Simulation summary

According to PET-OMat-S (machine-learned potential), SrPd4Bi2 in P42/mnm has a bulk modulus B of 82 GPa.

At the r²SCAN level, Ru_Ga (site 2 of 2) in In5Ga2P7 in R3m (1 in 6) shows a M_tot per cell of 1 μ_B and a maximum atom-resolved spin moment of 0.482 μ_B.

According to PBEsol, MnFeRhSi in F-43m has a N(E) within ~0.4 eV of EF of 0.643 states/eV per atom, a DOS spin polarization near EF of 85.62 % and a maximum atom-resolved spin moment of 2.924 μ_B.

According to r²SCAN, a slab cut parallel to the (11-20) plane of Hf4Sb2AsP (about 8 Å thick, with Bi for the outermost P) has a vacuum work function of 4.19 eV.

According to HSE06, K2AsOF5 in I4mm has a C44 of 8.79 GPa, a ν_VRH of 0.309, a polycrystalline longitudinal elastic wave velocity vl of 3.236 km s⁻¹, a transverse sound velocity vt of the polycrystalline aggregate of 1.702 km s⁻¹ and an elastic Debye temperature θD of 224.5 K.

At the r2SCAN+SOC level, Pb substituting for In (4-fold site) in Sr2Zn4In3Ge in C222 (1 in 9) shows a N(E) within ~0.4 eV of EF of 0.351 states/eV per atom.

According to HSE06, Cl_Se in ordered CdSe0.125Te0.875 in P3m1 (1 in 4) has a theoretical widest gap in the density of states around EF of 0.894 eV and a theoretical E_gap (HOMO-LUMO) of 0.000 eV.

At the r²SCAN level, BaCaTi2O6 in P4mm (remark: doubtful) shows a hole conductivity effective mass (directional harmonic mean) of 1.404 m₀.

According to PBEsol, Vac_O (q = 0) (next to 1 Mg and 3 Zn) in ordered Mg0.5Zn0.5O in P-421m (32-atom cell, from the pure elements) has a ΔEf of 4.27 eV.

At the r2SCAN+D3(BJ) level, Vac_Hf (q = 0) (site 1 of 2) in a sheet of Hf3PtS8 (36-atom cell, from the pure elements) shows a ΔEf of 10.07 eV.

At the HSEsol level, YScN2 in C2 shows a theoretical widest gap in the density of states around EF of 0.886 eV and a theoretical E_gap (HOMO-LUMO) of 0.886 eV.

According to r²SCAN, Vac_Al (q = 0) in TiAlN in I-4m2 (30-atom cell) (remark: doubtful: the average over energy may be far from the value at the Fermi level itself, and can even change the other way) has a N(E) within ~0.4 eV of EF of 0.547 states/eV per atom.

At the HSE12+SOC level, Pd_Ir (site 3 of 4) in Hf2ZrIr9 in P4/mmm (11.1% Pd) shows a N(E) within ~0.4 eV of EF of 0.401 states/eV per atom.

At the optB88-vdW level, Zr2IrZn in P21/m shows a N(E) within ~0.2 eV of EF of 0.511 states/eV per atom.

At the PBEsol level, a (001) film of La2SnO (about 9 Å thick (on the ordered crystal's own axes), with Y for the outermost La) shows a N(E) within ~0.2 eV of EF of 0.257 states/eV per atom.

According to PET-OMat-S (machine-learned potential), the (010) surface of NiAsS in Pca21 (11.2 Å film) (remark: doubtful: a label or description may not fit the structure that was computed) has a surface energy γ of 0.60 J/m2.

According to r²SCAN, CuGaAl in P4/nmm has an a-axis length of 4.075 angstrom and a unit-cell edge length c of 5.678 angstrom.

According to TM, Ba2SrCaTe4 in P2/m has an average electron effective mass of 0.37 m₀.

According to HSE06, the (11-20) surface of Au6AgSn8 in R-3 (8.1 Å film) (remark: doubtful: it includes the strain energy of another functional's geometry) has a surface energy γ of 0.54 J/m2.

At the r2SCAN+rVV10 level, the (100) surface of ZrPd3 in I4/mmm (7.9 Å film) shows a vacuum work function of 4.25 eV.

According to PBEsol, Mo_Si in wurtzite-stannite MgCu2SiS4 (1 in 4) (remark: doubtful: two programs disagree under PBEsol) has a maximum atom-resolved spin moment of 1.132 μ_B.

At the PBEsol level, La_Ba (14-fold site) in Ba5Bi3 in P63/mcm (1 in 20) shows a substitution energy E_sub of 0.64 eV.

At the r2SCAN+rVV10 level, S_F (site 3 of 3) in Ge2SnF8 in C2/m (1 in 24) (remark: doubtful: differences from other cells or methods may come from unequal k-meshes, smearings or other settings) shows a maximum atom-resolved spin moment of 0.238 μ_B.

At the r2SCAN+D3(BJ) level, a two-dimensional crystal of TaSnSSe3 in Pm (1 layer) shows an energy of cleavage of 0.34 J/m2.